| Crystal | Space group | System | Functional | Remark | Result |
|---|---|---|---|---|---|
| PdTe₂ | #164 | N substitutional on Te, on 1 of 18 sublattice sites | hybrid DFT (HSE06) | - | ΔE_sub 4.86 eV |
| Sr2Bi2O2Se3 | C2/m | - | hybrid DFT (HSE06) | - | computed largest gap near EF 1.715 eV; computed energy of the lowest unoccupied state relative to the highest occupied state 1.715 eV |
| LiAlSe₂(110) slab | #122 | 10.3 Å thick film | DFT (LDA) | - | E_vac − E_CBM 3.70 eV |
| ScZnIn | #189 | - | hybrid DFT (HSE06) | - | computed E_gap 0.00 eV |
| TlGaO₂(010) slab | #46 | 12.0 Å thick film | DFT (LDA) | doubtful: it includes the strain energy of another functional's geometry | surface energy γ 1.03 J/m² |
| La₂Sn₅ | #10 | neutral vacant Sn site (site 2 of 6), cell size N_atoms = 28 | DFT (PBEsol) | - | density of states within about 0.4 eV of the Fermi energy 0.538 states/eV per atom |
| Ag₂AuGaF₆ | #12 | neutral vacant F site (2-fold site), relative to the pure elements, supercell of 30 atoms | DFT (r2SCAN) | - | E_form 4.06 eV |
| VW₃Cr₂B₄ | #5 | neutral vacant B site (site 1 of 3), relative to the pure elements, supercell of 30 atoms | SevenNet-0 (machine-learned potential) | - | E_form 1.38 eV |
| Ga7N2P2As3 | P1 | C substituting for N (site 2 of 2), 1 in 4 | r²SCAN+D3(BJ)-ATM | doubtful | ΔE_sub 1.81 eV |
| NiAs-type TiSe | P63/mmc | Re substituting for Ti, 1 in 18 | DFT (PBEsol) | - | density of states within about 0.4 eV of the Fermi energy 0.651 states/eV per atom |
| Sn₃S₄Se₂ | #156 | - | DFT (LDA) | - | ΔHf -0.44 eV atom⁻¹ |
| SrCd2 | - | (110) film, about 11 Å thick, with Mg for the outermost Cd | HSE12 | - | computed E_gap 0.00 eV |